SevenNet-l3i5 (machine-learned potential) run on Y2OSeF2 in R-3m finished: Hill shear modulus = 45.43 GPa, isotropic Young's modulus in the Voigt–Reuss–Hill (VRH) scheme = 119.0 GPa, C11 = 174.4 GPa, C12 = 93.56 GPa, C13 = 60.45 GPa, C33 = 162.5 GPa
DFT (r2SCAN) run on MgCdSn2P2As2 in P1 finished: volume per atom = 26.6 Å³/atom
hybrid DFT (HSE06) run on Ba2RuH6 in Fm-3m finished: calculated minimum direct energy gap = 3.460 eV
DFT (LDA) run on Mg3PBr3 in Pm-3m finished: hole effective mass (harmonic mean over directions) = 0.532 mₑ, Hill shear modulus = 34.84 GPa, isotropic Young's modulus in the Voigt–Reuss–Hill (VRH) scheme = 85.79 GPa, C11 = 112.1 GPa, C12 = 23.74 GPa
DFT (PBEsol) run on RbCaSbI6 in P312, +1.5% biaxial strain in the (0001) plane, other dimensions held (remark: without LO-TO splitting) finished: highest phonon wavenumber at q = 0 (without LO–TO splitting) = 182 cm⁻¹
DFT (PBEsol) run on CoNi3Cu2 in P2/m finished: volume per atom = 10.7 Å³/atom
DFT (PBEsol) run on Ca7MgSeSTe6 in Pm finished: me* = 0.55 mₑ
bond-order (force field) run on ordered Cd0.2Zn0.8Te in P3m1, ε_biax = +1% in the (0001) plane finished: energy relative to the unstrained structure = 1.425 meV per atom, average in-plane stress (σxx + σyy)/2 (tensile > 0) = 0.778 GPa
PET-OMAD-S (machine-learned potential) run on MgCd2HgSSe3 in Pm finished: heat of formation = -0.64 eV atom⁻¹
DFT (r2SCAN) run on Ag2HgSnSTe3 in Cm, at 2 GPa finished: volume per atom = 29.9 Å³/atom
DFT (PBEsol) run on SrYScTe4 in P2/m, ε_biax = +1.6% in the (001) plane finished: volume per atom = 35.2 Å³/atom
SCAN run on CsRb2Au3Sb2 in R-3m finished: volume per atom = 34.4 Å³/atom
PET-OMAD-S (machine-learned potential) run on Zn2HgPI3 in Pm, fixed Zn2HgAsI3 cell finished: minimum optical phonon frequency ω_min at the Γ point (imaginary modes negative) = 27.63 cm⁻¹
DFT (r2SCAN) run on ScGaAl2N4 in Cm finished: bulk elastic modulus = 185 GPa
DFT (PBEsol) run on CaAuPdGe2 in I-4m2 finished: C33 = 149.2 GPa, C44 = 26.76 GPa, VRH Poisson's ratio = 0.373, polycrystalline P-wave velocity = 3.885 km/s, transverse elastic wave velocity in the polycrystal = 1.748 km/s, Debye temperature ΘD from the average sound velocity = 219.2 K
TASK run on chalcopyrite copper indium sulfide in I-42d finished: calculated E_gap = 0.86 eV; vs experimental value: band gap = 1.53 eV (chalcopyrite, 300 K)
r2SCAN-L run on Ni4CuAgAl2 in Cmmm finished: electronic DOS in a window of about ±0.4 eV centered on the Fermi energy = 0.430 states/eV per atom
hybrid DFT (HSE06) run on BaHfBi2 in R-3m, -1% biaxial strain in the (0001) plane finished: calculated E_gap = 0.00 eV
MS2 run on AuInPd2 in P4/mmm finished: electronic DOS in a window of about ±0.2 eV centered on the Fermi energy = 0.292 states/eV per atom
hybrid DFT (HSE06) run on Ti4RhPd in P4/mmm, ε_biax = -2% in the (001) plane finished: electronic DOS in a window of about ±0.2 eV centered on the Fermi energy = 0.369 states/eV per atom, energy relative to the unstrained structure = 4.669 meV per atom, average in-plane stress (σxx + σyy)/2 (tensile > 0) = -2.182 GPa
PET-OMat-S (machine-learned potential) run on CdZnHg2STe3 in Amm2, -1.6% biaxial strain in the (001) plane (remark: without LO-TO splitting) finished: highest phonon wavenumber at q = 0 (without LO–TO splitting) = 217 cm⁻¹
hybrid DFT (HSE06) run on Sr2CaO3 in P-3m1, ε_biax = -0.5% in the (0001) plane finished: calculated E_gap = 4.84 eV
SevenNet-l3i5 (machine-learned potential) run on YMoGe in P4/nmm finished: minimum optical phonon frequency ω_min at the Γ point (imaginary modes negative) = 89.31 cm⁻¹
DFT (r2SCAN) run on Ni3PtN in Pm-3m finished: volume per atom = 10.7 Å³/atom